According to transition-state theory on optB88-vdW//r2SCAN+rVV10, the reaction [C2H5O]* + Ru(chd)(CO)3 → [C2H5O]Ru(chd)(CO)2* + CO (Ru(chd)(CO)3 = tricarbonyl(1,3-cyclohexadiene)ruthenium) at a full inhibitor layer of ethanol (bound by EtOH → C2H5O* + ½ H2; 6.7 per nm²), less one molecule per cell, on TiN(100) (clean surface) (10 Pa gas pressure, 1.78 nm² cell) (remark: not checked against measurements; from a constrained structure, not a true saddle; the final products' energy is unknown; with estimated vibrations) has a log10 of net reaction events per site per second at 150 °C, disregarding competing reactions of -38.0, a log10 of net reaction events per site per second at 250 °C, disregarding competing reactions of -31.3 and a log10 of net reaction events per site per second at 350 °C, disregarding competing reactions of -26.7. According to transition-state theory on optB88-vdW//r2SCAN+rVV10, the reaction C4H10O3P* + H* → BuPO3H2 at a full inhibitor layer of butylphosphonic acid (bound by BuPO3H2 + OH* → PC4H10O3* + H2O; 1.4 per nm²) on amorphous WO₃ with 4.1 × 10¹⁴ OH/cm² (model of W native oxide) (A = 1.46 nm² per cell) (remark: r2SCAN+rVV10 missed its lab check on layers' densities and losses; one patch of a glass that a learned potential made; the reference surface relaxed to a lower form) has a log10 of net reaction events per site per second at 150 °C, disregarding competing reactions of -9.7, a log10 of net reaction events per site per second at 250 °C, disregarding competing reactions of -3.9, a log10 of net reaction events per site per second at 350 °C, disregarding competing reactions of 0.1 and a log10 of net reaction events per site per second at 450 °C, disregarding competing reactions of 2.9. According to optB88-vdW//r2SCAN+rVV10, the reaction O-H* + Ge2H6 → O-GeH3* + GeH4 on a-HfO₂ slab with 6.7 surface OH per nm² (A = 1.19 nm² per cell) (remark: not checked against measurements; one patch of a glass that a learned potential made) has a reaction energy from the separated reactants to the adsorbed products of -0.48 eV, a ΔE_r for non-interacting reactants going to non-interacting products of 0.00 eV and an energy of desorption of the volatile product of 0.48 eV. At the r2SCAN+rVV10 level, the reaction Ge-H* + RuO4 → Ge-(RuO4·H)* on Si0.5Ge0.5(100), with OH on each dimer's Si and H on its Ge, on alternate sides of the row (1.22 nm² cell) (remark: this method missed its lab check on barriers; a lower, reacted state exists; an electron probably moves on adsorption; its electronic state is in doubt; one random arrangement of the alloy) shows a surface reaction barrier starting from the adsorbed state of 0.17 eV.